O vacancy near the interface of SiO$_2$ on a Si$_{0.5}$Ge$_{0.5}$(001) layer strained to the Si lattice, 0.9 Å into the Si0.5Ge0.5 from interface 1, total charge 0, reaction: Si-Si + HF → Si-F + H-Si; r2SCAN+rVV10 + transition-state theory with a kT/h prefactor (remark: one path at one site in one model; the reactants have a lower arrangement; not checked against measurements); log₁₀ of the forward reaction rate (s⁻¹) including zero-point energy at 125 °C: 4.4; log₁₀ of the forward reaction rate (s⁻¹) including zero-point energy at 400 °C: 8.1
threefold-coordinated Si atom bonded to two Si and one O, close to the HfSiO$_4$/Si(001) interface, 0.6 Å into the Si from interface 2, the lower (001) face of Si against HfSiO4, total charge 0, reaction: Si-F + H2O → Si-OH + HF; r2SCAN+rVV10 + transition-state theory with a kT/h prefactor (remark: one path at one site in one model; not checked against measurements); log₁₀ of the forward reaction rate (s⁻¹) including zero-point energy at 125 °C: -10.5; log₁₀ of the forward reaction rate (s⁻¹) including zero-point energy at 400 °C: -0.7; log10 k$_r$ (s⁻¹, ZPE-corrected, T = 125 °C): 0.7; log10 k$_r$ (s⁻¹, ZPE-corrected, T = 400 °C): 5.9
O vacancy near the SiO$_2$/GaN interface, polar faces of GaN, 1.1 Å into the amorphous SiO2 from interface 2, the N face, (000-1), of GaN against SiO2, total charge 0, reaction: Si-Si + HF → Si-F + H-Si; r2SCAN + transition-state theory with a kT/h prefactor (remark: one path at one site in one model; more than one step, with one saddle converged; not checked against measurements); log₁₀ of the forward reaction rate (s⁻¹) including zero-point energy at 125 °C: -9.0; log₁₀ of the forward reaction rate (s⁻¹) including zero-point energy at 400 °C: 0.2; log10 k$_r$ (s⁻¹, ZPE-corrected, T = 125 °C): -9.4; log10 k$_r$ (s⁻¹, ZPE-corrected, T = 400 °C): -0.1
threefold-coordinated Ge atom with one dangling bond and three Ge neighbours, near the interface between Al$_2$O$_3$ and Ge(001), 0.6 Å into the Ge from interface 2, the lower (001) face of Ge against Al2O3, total charge 0, reaction: Ge-H → bare Ge + H in a nearby bond; HSE06 + transition-state theory with a kT/h prefactor (remark: one path at one site in one model; not checked against measurements); log₁₀ of the forward reaction rate (s⁻¹) including zero-point energy at 125 °C: -12.0; log₁₀ of the forward reaction rate (s⁻¹) including zero-point energy at 400 °C: -1.6; log10 k$_r$ (s⁻¹, ZPE-corrected, T = 125 °C): 4.1; log10 k$_r$ (s⁻¹, ZPE-corrected, T = 400 °C): 8.0
O-vacancy defect near the Hf$_{0.5}$Zr$_{0.5}$O$_2$(100) (orthorhombic)/SiO$_2$ (amorphous) interface, 5.0 Å into the amorphous SiO2 from interface 1, total charge 0, reaction: Si-Si + HF → Si-F + H-Si; RPBE + transition-state theory with a kT/h prefactor (remark: one path at one site in one model; may include a change elsewhere in the stack; not checked against measurements); log₁₀ of the forward reaction rate (s⁻¹) including zero-point energy at 125 °C: -4.3; log₁₀ of the forward reaction rate (s⁻¹) including zero-point energy at 400 °C: 2.9; log10 k$_r$ (s⁻¹, ZPE-corrected, T = 125 °C): -22.1; log10 k$_r$ (s⁻¹, ZPE-corrected, T = 400 °C): -7.5
an N dangling bond (backed by two Si) near the interface of nitrided SiO2 on Si(110), 0.3 Å into the amorphous SiO2 from interface 2, total charge 0, reaction: N-H + H′2 → N-H′ + HH′; RPBE + transition-state theory with a kT/h prefactor (remark: one path at one site in one model; the same calculation in HSE06 missed its lab check); log₁₀ of the forward reaction rate (s⁻¹) including zero-point energy at 125 °C: -26.8; log₁₀ of the forward reaction rate (s⁻¹) including zero-point energy at 400 °C: -10.3; log10 k$_r$ (s⁻¹, ZPE-corrected, T = 125 °C): -26.8; log10 k$_r$ (s⁻¹, ZPE-corrected, T = 400 °C): -10.4
V_O near the HfO$_2$/GaN(0001) interface, 3.0 Å into the amorphous HfO2 from interface 1, the Ga face, (0001), of GaN against HfO2, total charge +1, reaction: H in the O vacancy → the vacancy + H on a nearby anion; HISS + transition-state theory with a kT/h prefactor (remark: one path at one site in one model; not checked against measurements); log₁₀ of the forward reaction rate (s⁻¹) including zero-point energy at 125 °C: -27.5; log₁₀ of the forward reaction rate (s⁻¹) including zero-point energy at 400 °C: -10.7
threefold-coordinated Si atom with one dangling bond and three N neighbours, near the interface between Si$_3$N$_4$ and the polar faces of Al$_{0.25}$Ga$_{0.75}$N, 5.1 Å into the amorphous Si3N4 from interface 2, the N face, (000-1), of Al0.25Ga0.75N against Si3N4, total charge 0, reaction: Si-H → bare Si + H on a nearby anion; HISS + transition-state theory with a kT/h prefactor (remark: one path at one site in one model; not checked against measurements); log₁₀ of the forward reaction rate (s⁻¹) including zero-point energy at 125 °C: -16.1; log₁₀ of the forward reaction rate (s⁻¹) including zero-point energy at 400 °C: -4.0; log10 k$_r$ (s⁻¹, ZPE-corrected, T = 125 °C): 5.2; log10 k$_r$ (s⁻¹, ZPE-corrected, T = 400 °C): 8.6